Computed values

low quartz (SiO$_{2}$), B on the Si site paired with F on the O site, charge 0, C1 symmetry, local vibrational mode: the 5th highest of 5, in a phonon gap | r2SCAN (remark: its lab check passed, but had no case like this; may lie within the host's longitudinal optical band) | ¹¹B→¹⁰B isotope shift of the harmonic frequency for the defect's B atom 6.9 cm-1
β-Si3N4 [P63/m], P on Si's site next to interstitial O, charge -1, Cs symmetry, local vibrational mode: the highest of 2 found about its light atoms, mainly a stretch of P-O | r2SCAN (remark: may lie within the host's longitudinal optical band) | ν$_{harm}$(¹⁸O) − ν$_{harm}$(¹⁶O) for isotopic substitution of the defect O -38.2 cm-1
α-Al$_{2}$O$_{3}$, C on the Al site paired with Zr on the Al site, charge +2, C3 symmetry, local vibrational mode: the highest of 2, 2-fold degenerate | r2SCAN (remark: its lab check passed, but had no case like this) | Δω$_{harm}$ (¹²C→¹³C at defect C) -41.0 cm-1
monoclinic HfO$_{2}$, S on the O site paired with interstitial H, charge +3, at a 3-fold site of O, C1 symmetry, local vibrational mode: the highest of 2, mainly a stretch of O-H | r2SCAN | harmonic frequency shift on replacing the defect's hydrogen with deuterium -958.9 cm-1 | harmonic frequency ratio r = ω(H)/ω(D) for deuterium substitution of the defect's hydrogen 1.376 | harmonic isotopic shift on replacing ¹⁶O with ¹⁸O at a site 0.98 Å from the defect's H -10.8 cm-1